Simulation summary

With r2SCAN meta-GGA, we obtain for an O atom (bonded to 1 In, 1 Ga and 1 Zn; 3.98 Å from the defect) at an O vacancy holding one H (charge -1; as H on metal; the missing O was bonded to 1 In, 1 Ga and 1 Zn; nearest metals Ga at 1.4 Å, In at 1.7 Å, Zn at 2.2 Å, Zn at 3.3 Å and In at 3.5 Å) in amorphous InGaZnO₄ (remark: such values missed their lab check; a learned potential made the glass; metals trap two of the electrons, and in HSE06 such forms are almost never as stable as charge +1) a quadrupole coupling C_Q of ¹⁷O of 5.76 MHz and a field-gradient asymmetry η of 0.41.
Calculations on the reaction O-H* + O-Si(nPr)(OMe)2* → (O)2Si(nPr)(OMe)* + MeOH (later ligand exchange; following O-H* + Si(nPr)(OMe)3 → O-Si(nPr)(OMe)2* + MeOH; the grafted Si is bonded to one O of the surface) on amorphous SiO₂ surface with an OH density of 4.1 nm⁻² (surface cell area 1.45 nm²) with r2SCAN+rVV10 (remark: one patch of a glass that a learned potential made; the saddle covers only part of the step) yield a H-O distance at the transition state (a bond that the reaction forms, shorter of two) of 1.20 Å, a H-O distance at the transition state (a bond that the reaction forms, longer of two) of 1.29 Å, a Si-O distance at the transition state (a bond that the reaction forms) of 1.93 Å, a O-H distance at the transition state (a bond that the reaction breaks, shorter of two) of 1.14 Å, a O-H distance at the transition state (a bond that the reaction breaks, longer of two) of 1.17 Å and a Si-O distance at the transition state (a bond that the reaction breaks) of 1.80 Å.